DFT results

tetragonal BaTiO₃, palladium-for-titanium substitution
functional: r²SCAN
remark: the perfect host is probably unstable at 0 K
Pd–O nearest-neighbour bond length for charge -3: 2.14 Å
displacement of Pd from the lattice site in charge state -3: 0.07 Å

HfSiO4 in I41/amd, interstitial Pd
functional: HSE
Pd–O nearest-neighbour bond length for charge +4: 1.95 Å
Pd–O nearest-neighbour bond length for charge +3: 1.93 Å
Pd–O nearest-neighbour bond length for charge +2: 1.94 Å
Pd–O nearest-neighbour bond length for charge +1: 2.03 Å
Pd–O nearest-neighbour bond length for charge 0: 2.06 Å
Pd–Si nearest-neighbour bond length for charge -2: 2.20 Å

Aurivillius-phase SrBi₂Ta₂O₉ in Cmc2₁, palladium interstitial defect
functional: r²SCAN
Pd–O nearest-neighbour bond length for charge +4: 2.00 Å
Pd–O nearest-neighbour bond length for charge +3: 2.01 Å
Pd–O nearest-neighbour bond length for charge +2: 2.02 Å
Pd–O nearest-neighbour bond length for charge +1: 2.15 Å
Pd–O nearest-neighbour bond length for charge 0: 2.02 Å

tetragonal PbTiO₃ in P4mm, palladium-for-lead substitution
functional: r²SCAN
Pd–O nearest-neighbour bond length for charge +1: 1.92 Å
displacement of Pd from the lattice site in charge state +1: 1.20 Å
Pd–O nearest-neighbour bond length for charge 0: 2.00 Å
displacement of Pd from the lattice site in charge state 0: 1.44 Å
Pd–O nearest-neighbour bond length for charge -2: 2.09 Å
displacement of Pd from the lattice site in charge state -2: 1.47 Å

α-TeO₂, palladium interstitial defect
functional: HSE
Pd–O nearest-neighbour bond length for charge +4: 1.92 Å
Pd–O nearest-neighbour bond length for charge +2: 1.96 Å
Pd–O nearest-neighbour bond length for charge +1: 2.07 Å
Pd–O nearest-neighbour bond length for charge 0: 2.00 Å